Simulation summary

Compound, Space group, Case, Functional, Remark, Result, measured
TiVWFe7Co2, Cm, -, DFT (PBEsol), -, density 9.902 g/cm³; mean distance to the nearest neighbour 2.442 Å; lattice constant a 8.677 Å; lattice constant b 5.022 Å; lattice constant c 6.749 Å; β of the conventional cell 115.5 °, -
PtPd₃, #187, "gold incorporated on the platinum sublattice, 25% Au", r²SCAN+SOC, -, density of states within about 0.4 eV of the Fermi level 1.566 states/eV per atom, -
InGa₃Al₂N₃AsP₂, #1, -, DFT (r2SCAN), -, formation energy -0.35 eV/atom, -
Sn₃Si₅Ge₈, #160, "arsenic incorporated on the germanium sublattice (site 5 of 8), 1 in 24", BEEF-vdW, -, density of states within about 0.4 eV of the Fermi level 0.137 states/eV per atom, -
alpha-SrSiO₃, #15, -, r²SCAN+D3(BJ)-ATM, doubtful: it includes the strain energy of another functional's geometry, formation energy -3.31 eV/atom, formation enthalpy = -390.4 kcal/mol (298 K)
WNi₂, #71, "(110) slab, 10.6 Å film", PET-OMat-S (machine-learned potential), -, surface energy 2.46 J/m2, -
TiIrAl₅, #123, "neutral titanium on the aluminum site (11-fold site), 28-atom cell, from the pure elements", hybrid DFT (HSE06), doubtful: it includes the strain energy of another functional's geometry, formation energy 0.21 eV, -
UOs₂, #194, "(10-10) slab, 9.3 Å film", DFT (r2SCAN), -, work function 3.95 eV, -
H₂MnAsO₅, #15, "neutral arsenic on the manganese site, 36-atom cell, from the pure elements", SCAN+rVV10, not the ground state; doubtful: it includes the strain energy of another functional's geometry, formation energy 3.64 eV, -
InSb₂S₄F, -, two-dimensional (2D) nanosheet, r²SCAN+D3(BJ)-ATM, -, electron affinity 4.03 eV, -
YAgS₂, #19, "arsenic incorporated on the sulfur sublattice (site 2 of 2), 1 in 16", DFT (PBEsol), -, substitution energy 2.43 eV, -
Pd₃CuIn₂, #123, "(101) slab, 9.2 Å film", mBEEF, -, density of states within about 0.2 eV of the Fermi level 0.414 states/eV per atom, -
CuZn₃Ga, #63, "(010) slab, 5.7 Å film", DFT (LDA), -, computed band gap 0.00 eV, -
Ba₂Pt₃AuGa₄, #115, "iridium incorporated on the platinum sublattice (4-fold site), 1 in 12", DFT (PBEsol), -, substitution energy 1.01 eV, -
Fe₅Co₇, #156, "ruthenium incorporated on the iron sublattice (site 5 of 5), 6.67% Ru", GAM, -, density of states within about 0.4 eV of the Fermi level 1.121 states/eV per atom; spin polarisation near the Fermi level -67.59 %; net spin moment of the cell 72.37 μB; largest spin moment on one atom 2.667 μB, -
Li₂SrSe₂, #164, "(11-20) slab, 10.7 Å film", HSE12s, -, computed smallest direct gap 3.533 eV, -
Zr₄ZnSb, #124, -, DFT (r2SCAN), -, density of states within about 0.4 eV of the Fermi level 0.834 states/eV per atom, -
Bi₂S₂Se, -, "neutral vacant bismuth site in a sheet, 35-atom cell", hybrid DFT (HSE06), -, computed widest gap near the Fermi level 1.751 eV; computed gap between filled and empty levels 0.000 eV, -
Sn₂GeSi₁₁, #8, "lead incorporated on the tin sublattice (site 1 of 2), 1 in 6", MACE-MPA-0 (machine-learned potential), -, substitution energy 0.78 eV, -
InGaSe3, C2/m, -, TPSSh, -, computed widest gap near the Fermi level 1.342 eV; computed gap between filled and empty levels 1.342 eV, -
Cu₂MnGaSe₄, #121, "neutral gallium on the copper site, 32-atom cell, from the pure elements", DFT (PBEsol), -, formation energy -0.78 eV, -
TiC₂O₆, #14, "zirconium incorporated on the titanium sublattice, 1 in 4", hybrid DFT (HSE06), -, lattice constant a 4.804 Å; lattice constant b 8.051 Å; lattice constant c 7.041 Å; mean distance from the doped site to its 6 nearest neighbours 2.058 Å; change in volume per atom 4.303 %, -
NbMo3S3Se5, Cm, "neutral S vacancy (next to 3 Mo), 24-atom cell, from the pure elements", DFT (LDA), doubtful: it includes the strain energy of another functional's geometry, formation energy 3.94 eV, -
Nb₅WMn₄, #123, "(101) slab, 6.0 Å film", DFT (PBEsol), -, distance between the film's outermost nuclei 5.146 Å, -